Calculated properties

According to PET-MAD-S 1.6 (machine-learned potential), AlIn2NSb2 (P3m1, trigonal) has an E_f of -0.04 eV/atom.
According to GGA-PBEsol, Mg2HgZn5Te8 (P3m1) has an E_f of -0.45 eV/atom.
At the DFT-LDA level, Ga2AsSb (P3m1, trigonal) shows an E_f of -0.18 eV/atom.
According to r2SCAN meta-GGA, MgSi2O5 (Cmcm, orthorhombic) has an E_f of -2.81 eV/atom.
According to GGA-PBEsol, MgAlGaO4 (Imma) has an E_f of -2.62 eV/atom.
According to r2SCAN+D3(BJ)-ATM, KGaO2 (P63/mmc) has an E_f of -1.95 eV/atom.
At the r2SCAN meta-GGA level, NbAlCa2O6 (Fm-3m, cubic) shows an E_f of -3.24 eV/atom.
At the AM05 level, Ag3Cu2Mg3 (P-62m, hexagonal) shows an E_f of -0.08 eV/atom.
At the DFT-LDA level, InAl2Co6Hf3 (Immm, orthorhombic) (remark: doubtful: it includes the strain energy of another functional's geometry) shows an E_f of -0.53 eV/atom.
According to PET-MAD-S 1.6 (machine-learned potential), Al2Ga2PSb3 (P3m1, trigonal) has an E_f of -0.29 eV/atom.
According to PET-MAD-S 1.6 (machine-learned potential), InB4N3P2 (Imm2, orthorhombic) has an E_f of 0.02 eV/atom.
According to GGA-PBEsol, BeCdSnSiP4 (I-4) has an E_f of -0.17 eV/atom.
At the DFT-LDA level, Bi4S3SeTe2 (R3m) (remark: doubtful: it includes the strain energy of another functional's geometry) shows an E_f of -0.32 eV/atom.
At the MACE-MPA-0+D3(BJ) (machine-learned potential) level, CaRbSbI6 (P312, trigonal) shows an E_f of -1.35 eV/atom.
According to DFT-LDA, ZrTiSSe3 (P3m1, trigonal) has an E_f of -1.15 eV/atom.
According to GGA-PBEsol, Co3PtSr2 (R-3m, rhombohedral) has an E_f of 0.04 eV/atom.
According to N12, InIrTiBa (F-43m, cubic) has an E_f of 0.23 eV/atom.
At the r2SCAN meta-GGA level, ZnBa2SeO6 (Fm-3m, cubic) shows an E_f of -1.93 eV/atom.
According to r2SCAN meta-GGA, B2CS (I-42d) has an E_f of -0.26 eV/atom.
According to r2SCAN+D3(BJ), AgSrAsO4 (Cmcm, orthorhombic) has an E_f of -1.84 eV/atom.
According to SOGGA, Ta4SrBaO12 (P2/m, monoclinic) has an E_f of -3.02 eV/atom.
At the PET-OMat-S (machine-learned potential) level, WNb2HfP4 (Pmm2, orthorhombic) shows an E_f of -0.88 eV/atom.
According to r2SCAN+SOC, Pb2Si3C3 (Pm, monoclinic) has an E_f of 0.34 eV/atom.
According to WC, Ba4AsTe2I (I4/mmm, tetragonal) (remark: doubtful: it includes the strain energy of another functional's geometry) has an E_f of -1.66 eV/atom.